elimination of one N(CH3)2 ligand from surface-bound Al(N(CH3)2)2(cyclopentadienyl), leaving Al(N(CH3)2)(cyclopentadienyl)* and N(CH3)2* on the Al-terminated (10-11) face of Ni2Al3 / harmonic transition-state theory on rev-vdW-DF2 (remark: this method missed its lab check on barriers; an adsorbate's ring lies on the surface, and has nearly left its metal) / log₁₀ of the forward rate constant k_f (s⁻¹) at 200 °C 4.1 / log₁₀ of the forward rate constant k_f (s⁻¹) at 300 °C 5.8 / log₁₀ of the forward rate constant k_f (s⁻¹) at 400 °C 7.0
reaction Al(EtCp)(CH3)* → Al(EtCp)* + CH3* on Al-terminated NiAl(100) / harmonic transition-state theory on rev-vdW-DF2 (remark: this method missed its lab check on barriers; an adsorbate's ring lies on the surface, and has nearly left its metal) / log₁₀ of the forward rate constant k_f (s⁻¹) at 200 °C 5.6 / log₁₀ of the forward rate constant k_f (s⁻¹) at 300 °C 6.9 / log₁₀ of the forward rate constant k_f (s⁻¹) at 400 °C 7.7 / lg(k_rev/s⁻¹) at 300 °C, site-normalised, unit coverages 3.7
the reaction AlH3(N(CH3)3)* → AlH3* + N(CH3)3* on Mo(110) precovered with 14.3 Al per nm², 1.12 nm² cell / harmonic transition-state theory on RPBE//rev-vdW-DF2 (remark: may be too fast, as any rise to the separated fragments isn't counted) / log₁₀ of the forward rate constant k_f (s⁻¹) at 200 °C 9.3 / log₁₀ of the forward rate constant k_f (s⁻¹) at 300 °C 10.1 / log₁₀ of the forward rate constant k_f (s⁻¹) at 400 °C 10.7 / common logarithm of the reaction probability per molecule striking the surface from the gas at 300 °C -0.9
reaction Al(hfac)* → Al* + hfac* on Al-terminated θ-CuAl2(001) precovered with 8.2 F per nm², 1.83 nm² cell, hfac: hexafluoroacetylacetonate / harmonic transition-state theory on r²SCAN+rVV10//rev-vdW-DF2 (remark: the same calculation in rev-vdW-DF2 missed its lab check on clean surfaces' barriers; the surface itself rearranges; the barrier may be too high, as the path starts above the reactants' lowest state; the layer rearranges into a higher form than its reference, and a lower one may exist; may include a further rebuilding of the surface) / log₁₀ of the forward rate constant k_f (s⁻¹) at 200 °C -4.0 / log₁₀ of the forward rate constant k_f (s⁻¹) at 300 °C -1.1 / log₁₀ of the forward rate constant k_f (s⁻¹) at 400 °C 0.9
the reaction Ir(MeCp)(cod)* → Ir(MeCp)* + cod* on Ir(211) precovered with 1.1 (MeCp) per nm², 1.82 nm² cell, cod: 1,5-cyclooctadiene / harmonic transition-state theory on optB88-vdW//rev-vdW-DF2 (remark: the same calculation in rev-vdW-DF2 missed its lab check on clean surfaces' barriers; an adsorbate's ring lies on the surface, and has nearly left its metal; DFT didn't follow the whole path; may be too fast, as any rise to the separated fragments isn't counted) / log₁₀ of the forward rate constant k_f (s⁻¹) at 200 °C 3.7 / log₁₀ of the forward rate constant k_f (s⁻¹) at 300 °C 5.3 / log₁₀ of the forward rate constant k_f (s⁻¹) at 400 °C 6.5
reaction Rh(CH2CHCHCH2)(Cp)* → Rh(cyclo[CCHCHCHCH])(CH2CHCHCH2)* + H* on Rh(211) precovered with 7.9 NH per nm², 1.78 nm² cell / harmonic transition-state theory on r²SCAN+rVV10//rev-vdW-DF2 (remark: the same calculation in rev-vdW-DF2 missed its lab check on clean surfaces' barriers; the slab's lower magnetic state isn't used; may be too fast, as any rise to the separated fragments isn't counted) / log₁₀ of the forward rate constant k_f (s⁻¹) at 200 °C 8.4 / log₁₀ of the forward rate constant k_f (s⁻¹) at 300 °C 8.9 / log₁₀ of the forward rate constant k_f (s⁻¹) at 400 °C 9.3 / decadic logarithm of the reactive sticking coefficient at 300 °C in the absence of blocking by the layer 0.0
surface step MoF6* + H* → MoF5* + HF* on the Si-terminated (112) surface of tetragonal MoSi2 with 7.3 pre-adsorbed H per nm², 1.24 nm² cell / harmonic transition-state theory on optB88-vdW//rev-vdW-DF2 (remark: the same calculation in rev-vdW-DF2 missed its lab check on clean surfaces' barriers; the layer rearranges into a higher form than its reference, and a lower one may exist; a ligand has nearly left the adsorbed molecule; a lower path, on which other bonds change too, may exist; may be too fast, as any rise to the separated fragments isn't counted) / 200 °C forward rate constant per site at unit coverages, log10(k/s⁻¹) -13.1 / 300 °C forward rate constant per site at unit coverages, log10(k/s⁻¹) -8.3 / 400 °C forward rate constant per site at unit coverages, log10(k/s⁻¹) -4.9
reaction Ru(cymene)(chd)* → Ru(cymene)* + chd* on Ru(10-15) precovered with 0.6 cymene per nm², 1.69 nm² cell, chd: 1,3-cyclohexadiene, cymene: p-cymene / harmonic transition-state theory on RPBE//rev-vdW-DF2 (remark: an adsorbate's ring lies on the surface, and has nearly left its metal; it may split as it lands; the barrier may be far too high, as the path may not begin at the reactant's lowest pose; the layer rearranges into a higher form than its reference, and a lower one may exist; close to its periodic image, so may depend on the cell's size; the search may have missed a lower arrangement of the layer; may be too fast, as any rise to the separated fragments isn't counted) / log₁₀ of the forward rate constant k_f (s⁻¹) at 200 °C 1.9 / log₁₀ of the forward rate constant k_f (s⁻¹) at 300 °C 3.9 / log₁₀ of the forward rate constant k_f (s⁻¹) at 400 °C 5.4